Formula	Symmetry	Case	Method	Remark	Formation energy [eV]
NbW2S3Te3	Cm	neutral W vacancy (10-fold site), 27-atom cell, from the pure elements	HSE06 hybrid DFT	doubtful: it includes the strain energy of another functional's geometry	3.84
monoclinic AcBiNa2Se4	P2/m	neutral vacant selenium site (Va_{Se}) (next to 1 Ac, 2 Bi and 3 Na), relative to the pure elements, supercell of 32 atoms	HSE06 hybrid DFT	doubtful: it includes the strain energy of another functional's geometry	2.64